With TASK on r2SCAN+rVV10 geometries, we obtain for a shorted capacitor of polar (Pca21) Hf0.5Zr0.5O2 (001) between Ti-ended TiN(111) electrodes (8 cation planes thick, ordered alloy, rock-salt TiN strained to fit the film, abrupt single-domain model, polarization counted from cubic fluorite, with 1/6 O removed for each outermost cation at its top interface, at the bottom electrode) (remark: the same calculation in r2SCAN+rVV10 missed its lab check; a band edge is near the Fermi level in r2SCAN+rVV10, so carriers may spill into the film; electrons in the film probably pin an interface's barrier; includes any change in the interface's bonding) a change in electron barrier height on polarisation reversal (pointing away from the electrode minus towards it) of 0.55 eV.